Simulation summary

In3GaSe4 (space group Cm, #8) was studied in MACE-MPA-0+D3(BJ) (machine-learned potential), where its B_0 equals 28 GPa.
Within PBE+D3(BJ), As substituting for S (next to 2 Nb and 1 W) in VW2NbS8 (space group Pmm2) (12.5% As) (remark: doubtful: the average over energy may be far from the value at the Fermi level itself, and can even change the other way) is found to have a near-Fermi-level density of states (DOS, window half-width ≈ 0.4 eV) of 0.491 states/eV per atom.
Within PET-MAD-S 1.6 (machine-learned potential), the V_W^× defect (site 1 of 2) in TaW3Si8 (space group Pmmm, #47) (supercell size: 24 atoms, reference: pure elements) is found to have an energy of formation of 4.11 eV.
Na3CuI4 (space group P-43m, #215) was studied in PET-MAD-S 1.6 (machine-learned potential), where its cell volume per atom equals 38.7 Å³/atom.
Within MACE-MPA-0 (machine-learned potential), BiSb3Se2Te4 (space group Cm, #8) is found to have a lowest Γ-point phonon frequency excluding acoustic modes (imaginary reported as negative) of 38.58 cm-1.
Within DFT (PBE), a two-dimensional (2D) nanosheet of Hf3S4Se2 is found to have a valence band maximum below the vacuum level of 5.95 eV.
A sheet of SnSSe (space group P3m1) (2 layers) was studied in PBE0@PBE, where its valence band maximum below the vacuum level equals 6.82 eV.
a (100)-oriented Ga2S2Se surface (space group Imm2, #44) (7.5-Å-thick slab) was studied in DFT (LDA) (remark: doubtful: it includes the strain energy of another functional's geometry), where its specific surface energy equals 0.50 J m⁻².
Within DFT (PBEsol), the F_O defect (next to 2 Fe) in Ba2FeNbO6 (space group P4/mmm, #123) (x_F = 16.7%) (remark: not the ground state) is found to have a near-Fermi-level density of states (DOS, window half-width ≈ 0.4 eV) of 0.303 states/eV per atom, a spin polarization ratio near the Fermi energy of -58.19 %, a total spin moment m_s of the cell of 3.889 μ_B and a max. atomic spin moment m_s of 3.493 μ_B.
A two-dimensional (2D) nanosheet of SnPtSe4 (space group P2/m, #10) (1 ML) was studied in r2SCAN+rVV10, where its valence band maximum below the vacuum level equals 5.77 eV.
Within DFT (LDA), a (111) film of NiAs2 (about 10 Å thick, with Sb for the outermost As) is found to have a near-Fermi-level density of states (DOS, window half-width ≈ 0.2 eV) of 0.603 states/eV per atom.
Within PBE+D3(BJ), a two-dimensional (2D) nanosheet of HfSe2 (space group P6_3/mmc, #194) (3 ML) is found to have a valence band maximum below the vacuum level of 5.89 eV.